1. B2 Co1 Mo2 in Immm, no. 71, (001) slab, outermost layer Mo, subsurface Mo and, on the other side, outermost layer CoB2, subsurface Mo: r²SCAN avg. surface energy γs 3.75 J m⁻², azimuthally averaged mean surface stress (tensile > 0) 3.5 N/m